Calculated properties

adsorbed Si(CH<sub>3</sub>)<sub>3</sub>(N(CH<sub>3</sub>)<sub>2</sub>) on W(110) | rev-vdW-DF2 | shortest bond from adsorbate N to surface W 2.45 Å | C-N bond length within the adsorbate 1.49 Å | N-Si bond length within the adsorbate 1.85 Å | longest Si-C bond length within the adsorbate 1.89 Å
aq. reaction producing GeH<sub>3</sub>(OH) + GeFCl<sub>2</sub>(OH) from HF + GeCl<sub>2</sub>(OH)(OGeH<sub>3</sub>), non-ionized species at 1 mol·L⁻¹ in pure water, solvent not modeled explicitly | DLPNO-CCSD(T)/CBS//B3LYP-D4 plus ωB97M-V/SMD solvation (remark: checked against only a few measurements; the continuum hydrates HF too weakly) | Gibbs energy of reaction at 25 °C -4.8 kJ/mol
the reaction SiH3N(C(CH3)(NCH3))(CH3)* → Me-amd* + SiH3* on Ru(10-15), Me-amd: N,N'-dimethylacetamidinate | harmonic transition-state theory on rev-vdW-DF2 (remark: this method missed its lab check on barriers; it probably has a faster way to split; further bonds break past the saddle) | log10 of the forward rate constant in s⁻¹ (200 °C) 4.6 | log10 of the forward rate constant in s⁻¹ (300 °C) 6.2 | log10 of the forward rate constant in s⁻¹ (400 °C) 7.3 | log10 of the backward rate constant in s⁻¹ (300 °C, per site at unit coverages) 3.5 | log10 of the reaction probability per collision from the gas (300 °C) 0.0
the gas-phase ion-pair formation e⁻ + YFCl2 → YFCl⁺ + Cl⁻ + e⁻ | B2GP-PLYP-D3(BJ)//ωB97X-D3(BJ) (remark: not checked against measurements) | thermochemical threshold energy at 0 K 8.30 eV
a-Ta<sub>2</sub>O<sub>5</sub>, reaction Ta-O + H2 → Ta-H + H-O of one molecule with one Ta-O bond, lowest value found among bonds of this type | r2SCAN+rVV10 (remark: barely checked against measurements; a learned potential made the glass; probably about 0.2 eV too low, to judge by coupled cluster on molecules; the search is unsure in glasses with a metal; reducing the cations instead may be far more favourable; the attacked bond doesn't fully break) | transition-state energy (relative to the free gas and the empty glass) 0.65 eV
one Fe atom on free-standing graphene with a divacancy whose 4 rim atoms are replaced by O | r2SCAN+rVV10 (remark: not checked against measurements; a lower path may be missing; assumes that the spin changes freely; a lower state that displaces an atom of the sheet isn't counted) | barrier to pass through the sheet from its deepest site 1.46 eV
clean TiN(100), N atom (bonded to 3 C, and to Ti of the surface) of intact adsorbed NEt3, 0.86 nm⁻² coverage | r2SCAN ΔSCF on r2SCAN+rVV10 geometries (remark: not checked against measurements) | initial-state part of the N 1s shift (relative to N bonded to 3 C in gaseous NEt3, after adding the adsorbate-free surface's work function) 1.46 eV
adsorbate-free Co(0001) surface, ordered monolayer of the phosphonic acid C11H23O3P (R-PO(OH)2 → RPO3H* + ½ H2, R = undec-10-enyl), Γ = 4.76 molecules nm⁻², 1/cell | rev-vdW-DF2 (remark: not checked against measurements; uncertain by about 0.2 μB) | change in the ferromagnetic slab's spin moment on coating 0.0 μB per molecule
Σ5 (001) twist grain boundary in CsCl-type RhAl | GGA-PBEsol (remark: not checked against measurements) | grain boundary energy 1.637 J/m²
reaction Mo((CH3)3CN)2(HN(CH3)2)(NH)* → Mo((CH3)3CN)2(NH)* + HN(CH3)2* on Mo/N-terminated β-Mo2N(001) | r2SCAN+rVV10//rev-vdW-DF2 (remark: this method puts whole depositions too far uphill) | reaction energy (each species adsorbed separately) -0.94 eV
hcp Ru(0001) / fluorite PtAl2(110) junction, bottom → top, 15:4 surface cells, ε<sub>max</sub> = 1.5%, close-packed rows ∥ | PBEsol + spin-orbit coupling + Landauer transport (remark: the same calculation in r2SCAN missed its lab check on sharp joins of pure metals; an idealized interface; a lower structure may exist) | specific resistance 1.65 fΩ m² | mean electron reflection probability (incident from the lower Ru) 75.9 % | mean electron reflection probability (incident from the upper PtAl2) 54.6 % | Landauer conductance per area 0.3947 ×10¹⁵ S/m²
amorphous HfO2 and amorphous SiO2 between TiN(001) electrodes with 1.7 more O per nm², model's 7 O atoms bonded to two Hf and one Ti in the amorphous HfO2 in a stack | PBEsol on r2SCAN geometries (remark: atoms' shifts narrowly missed their lab check; one small model of the interface; the shift's zero is unsure by a few tenths of an eV) | mean initial-state O 1s binding-energy shift (relative to the mean line 3 to 5.5 Å from the metal in the amorphous HfO2) -0.28 eV | lowest initial-state O 1s binding-energy shift (relative to the mean line 3 to 5.5 Å from the metal in the amorphous HfO2) -0.46 eV | highest initial-state O 1s binding-energy shift (relative to the mean line 3 to 5.5 Å from the metal in the amorphous HfO2) -0.10 eV
polar orthorhombic (Pca21) ZrO2 with Y on 3.12% of the cation sites and Ta on 3.12% of the cation sites, stress-free, one quasi-random Zr30YTaO64 cell, uniform polarization reversal with the polar and spacer layers swapping roles | r2SCAN+rVV10 (remark: the band's highest image may be no saddle; another path to the same state is lower) | volume per cation site (at the transition state) 36.91 Å³ | calculated band gap (at the transition state) 4.73 eV
gas-phase reaction Ru(EtCp)(dmpd) + Si(OH)(NH2)3 → Ru(OSi(NH2)3)(dmpd) + EtCpH, second reactant: a molecular model of a silanol on nitride; surface modeled: silicon nitride; EtCpH: 1-ethylcyclopentadiene, dmpd: 2,4-dimethylpentadienyl | ωB97X-D3(BJ) (remark: another of the model's groups binds in the highest saddle, which may lie too low) | activation entropy at 298 K and 1 bar (from separated reactants, singlet path) -216.1 J/(mol K) | zero-point contribution to the activation enthalpy (from separated reactants, singlet path) -5.6 kJ/mol
bare TiN(100) versus amorphous Si3N4 with 4.3 NH2 and 4.3 NH per nm², initial uptake of bis(cyclopentadienyl)ruthenium after the inhibitor butanethiol (100 Pa; a full layer wherever it stays), precursor at 10 Pa | transition-state theory on r2SCAN+rVV10 (no better than guessing on published processes) (remark: this method missed its lab check on sticking probabilities; first steps on ideal surfaces, not a film's selectivity; one patch of a glass that a learned potential made; the slab has a lower form; this approach missed its lab check on selectivity; uptake on TiN(100) is rough) | log10 of the uptake rate on TiN(100) over that on Si3N4 (150 °C) -43.6 | log10 of the uptake rate on TiN(100) over that on Si3N4 (250 °C) -35.1 | log10 of the uptake rate on TiN(100) over that on Si3N4 (350 °C) -29.3
dissociation of adsorbed CH<sub>3</sub>N(CH<sub>3</sub>)CH<sub>2</sub>C(CH<sub>3</sub>)O into adsorbed CH<sub>3</sub>N(CH<sub>3</sub>)CH<sub>2</sub>C(CH<sub>2</sub>)O and H on Cu(111) | rev-vdW-DF2 (remark: this method missed its lab check) | activation barrier from the adsorbed reactant 0.92 eV | energy of the transition state relative to the gas-phase reactant 0.06 eV
the gas-phase ligand exchange Ti(CH3)Cl3 + AlH3 → TiHCl3 + AlH2(CH3) | PBE0-D3(BJ)//ωB97X-D3(BJ) (remark: not checked against measurements; a lower saddle may exist) | transition-state enthalpy at 298 K (relative to the separated reactants, singlet path, step 1 of 2) -7.7 kJ/mol
Ta_1 on bare monoclinic HfO<sub>2</sub>(-111), adsorbed without reacting with the surface | HSE06+D3(BJ)//r2SCAN+rVV10 (remark: the same calculation in r2SCAN+rVV10 missed its lab check; rests on an intact structure that is metastable against reacting with the surface) | binding energy against the free atom (positive if bound) 3.37 eV
zinc-blende Ge<sub>0.5</sub>Si<sub>0.5</sub>, Cu substitutional on Si, each chemical potential set to the energy per atom of the pure element | rev-vdW-DF2 with HSE06 band edges (remark: not checked against measurements) | formation energy with Fermi level in mid gap 1.17 eV | most stable charge with Fermi level in mid gap -1 e
InGaZnO<sub>4</sub> (amorphous, low density, 5.53 g/cm³), In atom (neighbours O at 2.05, 2.08, 2.13, 2.20 and 2.26 Å; nearest metal Zn at 3.10 Å; 2.15 Å from the defect) at an O vacancy (charge +2; the missing O was bonded to 2 In, 1 Ga and 1 Zn; nearest metals Ga at 2.0 Å, Zn at 2.0 Å, In at 2.2 Å, In at 2.7 Å and In at 2.8 Å) | r²SCAN (remark: such values missed their lab check, which had only other elements; a learned potential made the glass) | quadrupole coupling C_Q of ¹¹⁵In 274 MHz | field-gradient asymmetry η 0.78
polar orthorhombic (Pca21) Hf0.5Zr0.5O2 with Ca on 3.12% of the cation sites and compensating vacancies on 1.56% of the O sites, (111) film at -3% biaxial strain, one quasi-random Zr16Hf15CaO63 cell, single domain, axis 1 the long one and 3 along the polarization as counted from fluorite | r²SCAN (remark: not checked against measurements) | piezoelectric constant e33 -2.08 C/m² | piezoelectric constant e31 -0.93 C/m² | piezoelectric constant e32 -2.00 C/m² | piezoelectric constant e15 -0.10 C/m² | piezoelectric constant e24 0.77 C/m²
unsupported w-AlN(10-10) film (P6_3mc, 3 cation layers), clean surface | LDA on r2SCAN+rVV10 geometries (remark: not checked against measurements; it may have no barrier to the lower form; only metastable) | surface energy (mean of both faces) 2.44 J/m2 | energy relative to the bulk wurtzite (P63mc) phase 782.7 meV per cation | magnitude of the difference between its faces' vacuum levels 0.01 eV
amorphous InGaZnO_x (In/Ga/Zn molar ratio 2/2/1), O atom (bonded to 2 In and 1 Ga; 2.99 Å from the defect) at interstitial H (charge -1; as H on metal; nearest metals In at 1.7 Å, In at 3.1 Å, In at 3.2 Å, Ga at 3.4 Å and Ga at 3.5 Å) | HSE06 on r2SCAN geometries (remark: such values missed their lab check; a learned potential made the glass; usually not the lowest form at this charge; includes a lasting rearrangement of the glass) | quadrupole coupling C_Q of ¹⁷O 5.58 MHz
anatase TiO2 in I41/amd, N on O's site next to interstitial H, charge +1, spin 1/2, about Cs symmetry, nucleus: O with 3 Ti at 1.92 to 1.99 Å, 2.61 Å from the atom with the most spin, mean of 2 alike | HSE (remark: this charge is never the stable one) | isotropic ¹⁷O hyperfine coupling a -1.46 MHz | axial ¹⁷O hyperfine coupling b (A∥ = a + 2b) -1.86 MHz | quadrupole coupling eQVzz/h of ¹⁷O -1.29 MHz | field-gradient asymmetry η 0.65 | net spin on the atom (in its Voronoi cell) 0.009 electrons | net p spin on the atom (in its PAW sphere) 0.008 electrons
Si-O bond-breaking step in wet etching of Sn silicate by aqueous HF plus H<sub>3</sub>O⁺ (cluster model Si(OH)<sub>3</sub>-OSn(OH)<sub>3</sub>), microsolvated by 3 additional H2O, c(preassociated etchant) = 1 mol/L, associative path | r2SCAN-D4/SMD//B3LYP-D4 (remark: this method missed its lab check; includes the metal's uptake of water; the metal may hold too few waters; forms with a further bridge, which can be much lower, were left out) | Gibbs energy of the reactant complex relative to the separated reactants (25 °C) -70.6 kJ/mol | Gibbs energy of the first transition state relative to the separated reactants (Si-F forms and H transfer, 25 °C) -27.2 kJ/mol | Gibbs energy of the first intermediate relative to the separated reactants (adduct, 25 °C) -41.8 kJ/mol | Gibbs energy of the second transition state relative to the separated reactants (2 H transfers, 25 °C) -38.2 kJ/mol | Gibbs energy of the second intermediate relative to the separated reactants (adduct, 25 °C) -59.3 kJ/mol | Gibbs energy of the third transition state relative to the separated reactants (Si-O breaks, 25 °C) -41.1 kJ/mol
NH<sub>3</sub> adsorbed on a bare RuO<sub>2</sub>(110) slab, not dissociated, surface concentration 0.85E14 cm-2 | r2SCAN+rVV10 (remark: the slab's magnetism is unchecked; the slab's magnetism is probably much exaggerated) | net Bader charge on the adsorbate 0.20 e | work function change on adsorption -0.72 eV | magnitude of the adsorbate's Hirshfeld spin moment 0.00 μB
NO adsorbed on Al/Sc-terminated Al<sub>3</sub>Sc(111), surface cell area 1.16 nm² | rev-vdW-DF2 (remark: not checked against measurements; at best metastable in rev-vdW-DF2) | mean adsorption energy per adsorbate (negative if bound) (6.9 per nm²) -2.80 eV
Si<sub>3</sub>H<sub>8</sub>* → SiH<sub>3</sub>SiH<sub>2</sub>* + SiH<sub>3</sub>* on the Ni/Si-terminated NiSi(010) surface (b < a < c) | harmonic transition-state theory on optB88-vdW//rev-vdW-DF2 (remark: the same calculation in rev-vdW-DF2 missed its lab check on barriers; an adsorbate has partly split) | log10 of the forward rate constant in s⁻¹ (200 °C) 3.1 | log10 of the forward rate constant in s⁻¹ (300 °C) 4.6 | log10 of the forward rate constant in s⁻¹ (400 °C) 5.7
splitting of Ti(OH)<sub>2</sub>F-OTi(OH)<sub>3</sub> (TiO<sub>2</sub> model cluster) at the Ti–O bond by H<sub>2</sub>O<sub>2</sub> (its O–O bond remaining unbroken) under aqueous conditions, extra explicit waters: 3, etchant: 1 M, path: new group binds to the metal first | r2SCAN-D4/SMD//B3LYP-D4 (remark: this method missed its lab check; the change with temperature is unreliable; the metal has fewer neighbors than in many solids, so may react far more easily than its film; the metal may hold too few waters; ωB97M-V's barriers on metals are below measured ones; forms with a further bridge, which can be much lower, were left out) | log10 of the Eyring rate per bond in s⁻¹ (80 °C, 1 mol/L of etchant) 6.7
amorphous SiO2 with 4.1 OH per nm², reaction O-H* + SiH3(NEt2) → O-SiH3* + HNEt2 (first ligand exchange), 1.45 nm² cell | ωB97M-V//r2SCAN+rVV10 (remark: not checked against measurements; one patch of a glass that a learned potential made) | adsorption energy before reaction (negative if bound) -1.09 eV | reaction energy (from the separated reactants to the separated products) -0.69 eV | reaction energy (from the separated reactants to the separated products, at the best site found) -0.80 eV | reaction energy (from the separated reactants to the adsorbed products, before desorption) -1.34 eV | desorption energy of the gaseous product 0.64 eV
CHCHO(ads) → HCO(ads) + CH(ads) on Mo(110) | non-spin-polarized r2SCAN+rVV10//rev-vdW-DF2 (remark: the same calculation in rev-vdW-DF2 missed its lab check; these minima needn't be the lowest) | forward barrier from the local minimum just before the transition state 0.457 eV | reverse barrier from the local minimum just after the transition state 1.092 eV
V2CAs in P63/mmc, r2SCAN structure | PBEsol + Boltzmann transport with a constant mean free path (remark: not checked against measurements) | transverse orbital magnetoresistance Δρ/ρ (averaged over three axes, with field times mean free path at 100 T nm) 0.80 % | transverse orbital magnetoresistance Δρ/ρ (averaged over three axes, with field times mean free path at 1000 T nm) 26 % | longitudinal orbital magnetoresistance Δρ/ρ (averaged over three axes, with field times mean free path at 100 T nm) 0.42 % | longitudinal orbital magnetoresistance Δρ/ρ (averaged over three axes, with field times mean free path at 1000 T nm) 12 %